First-principles data

Compound & Space group & Case & Functional & Remark & Ionization energy [eV] & expt. \\
\hline
NbS$_{2}$F$_{2}$ & P-1 & free-standing 2D crystal, 2-layer & HSE06+D3 & - & 6.17 & - \\
WTiO$_{4}$(100) surface & P2$_{1}$2$_{1}$2 & thickness t = 9.3 Å & HISS & doubtful: this k-mesh is coarse for a metal & 6.59 & - \\
barium zinc oxide(100) surface & Pna2$_{1}$ & thickness t = 15.8 Å & GAM & - & 2.87 & - \\
Li$_{2}$BaGeO$_{4}$(100) surface & I-42m & thickness t = 13.4 Å & HSE06 hybrid DFT & - & 6.85 & - \\
Pb$_{2}$AcNaS$_{4}$(100) surface & I4/mmm & film 11.8 angstroms in thickness & HSE06 hybrid DFT & - & 4.74 & - \\
RbMnVBr6 & P312 & (11-20) surface, 13.3 Å film & r2SCAN meta-GGA & - & 6.31 & - \\
MgB$_{2}$S$_{4}$(100) surface & I4/m & thickness t = 13.5 Å & r2SCAN+D3(BJ)-ATM & - & 6.38 & - \\
lead(II) telluride(11-20) surface & P6$_{3}$/mmc & thickness t = 11.2 Å & r2SCAN meta-GGA & - & 4.46 & PbTe (Fm-3m): ionisation energy 5 eV (photoemission threshold) \\
Hg$_{3}$Se$_{2}$Te(010) surface & Cc & thickness t = 13.3 Å & DFT-LDA & - & 5.28 & - \\
MgHg$_{2}$Se$_{3}$(100) surface & Imm2 & thickness t = 10.8 Å & WC & - & 5.56 & - \\
BaRu$_{2}$O$_{6}$(11-20) surface & P-31m & thickness t = 5.3 Å & r2SCAN meta-GGA & - & 5.16 & - \\
Cd$_{2}$SnGeAs$_{4}$(100) surface & I-42m & thickness t = 5.9 Å & r2SCAN+D3(BJ)-ATM & - & 5.28 & - \\
MgSnZn$_{2}$O$_{4}$(010) surface & Cm & thickness t = 6.7 Å & r2SCAN meta-GGA & - & 4.83 & - \\
InAl$_{2}$PSb$_{2}$(11-20) surface & P3m1 & thickness t = 10.7 Å & MS-B86bl & - & 4.78 & - \\
La$_{2}$ScInO$_{6}$(010) surface & P2$_{1}$/c & thickness t = 5.7 Å & r2SCAN+D3(BJ)-ATM & doubtful & 5.37 & - \\
KBiSTe(11-20) surface & R3m & thickness t = 6.4 Å & HSE12 & - & 4.92 & - \\
B3NPAs & Cm & (010) surface, 8.9 Å film & DFT (PBEsol) & - & 5.44 & - \\
CsLuTe$_{2}$(11-20) surface & P6$_{3}$/mmc & thickness t = 6.6 Å & r2SCAN meta-GGA & - & 4.00 & - \\
Mg$_{2}$ZnN$_{2}$(110) surface & I4/mmm & thickness t = 13.3 Å & DFT (PBEsol) & - & 4.37 & - \\
Ca$_{2}$MgO$_{3}$(11-20) surface & P-3m1 & thickness t = 4.9 Å & DFT-LDA & - & 3.52 & - \\
Mg$_{2}$Nb$_{2}$O$_{7}$(110) surface & C2/m & thickness t = 5.2 Å & HSE06 hybrid DFT & - & 8.31 & - \\
TlMnCl3 & Pnma & (010) surface, 7.5 Å film & optPBE-vdW & - & 5.94 & - \\
diindium selenide(0001) surface & P6$_{3}$/mmc & thickness t = 5.6 Å & r2SCAN-L & - & 4.73 & - \\
CsKPdH$_{4}$(100) surface & I-4m2 & thickness t = 6.1 Å & AM05 & - & 4.03 & - \\